Task: estimate the r²SCAN+U result for Al2CrVO6 (R3).
Answer: net magnetic moment 0.5 μB per atom

Task: estimate the r2SCAN result for Li2GaBO4 (I-4).
Answer: net magnetic moment 0.0 μB per atom

Task: estimate the r2SCAN result for K3Eu2TaO6 (C2/m).
Answer: net magnetic moment 1.2 μB per atom

Q: What does PBE give for MoNi9 (P-1)?
A: The net magnetic moment is 0.0 μB per atom.

Q: What does r2SCAN give for TaIrBe (Pnma)?
A: The net magnetic moment is 0.0 μB per atom.

Q: What does PBE give for In7IrSiO8 (F-43m)?
A: The net magnetic moment is 0.0 μB per atom.

Q: What does r²SCAN+rVV10 give for Y2ThGeSe3 (Cc)?
A: The net magnetic moment is 0.0 μB per atom.

Q: What does r²SCAN+U give for Ba2Mn2O5 (I4/mmm)?
A: The net magnetic moment is 0.0 μB per atom.